First-principles data

Al4PuCe in F-43m, no. 216; DFT-r2SCAN; cell volume per atom 20.4 A^3/atom
HgLaRbSe3 in Cmcm, no. 63; r2SCAN+rVV10; cell volume per atom 31.3 A^3/atom
Zr5Mg24 in I-43m, no. 217; DFT-r2SCAN; cell volume per atom 22.3 A^3/atom
Sr7TiN6 in Pbcn; DFT-r2SCAN; cell volume per atom 19.1 A^3/atom
CuZr2Y in P4mm, no. 99; DFT-r2SCAN; cell volume per atom 22.4 A^3/atom
Pt6FeCr in P4/mmm, no. 123; DFT-r2SCAN; cell volume per atom 14.8 A^3/atom
GaSr2O3Cl in P4/nmm, no. 129; DFT-r2SCAN; cell volume per atom 15.7 A^3/atom
Rb3At2Br in Immm, no. 71; r2SCAN+rVV10; cell volume per atom 48.0 A^3/atom